Calculated properties

According to DFT-LDA, CuHg2GaTe2S2 (space group C2) (remark: doubtful: it includes the strain energy of another functional's geometry) has a mixing energy relative to CuHg2GaTe4 and CuHg2GaS4 in the I-42m structure of 19.54 meV atom⁻¹.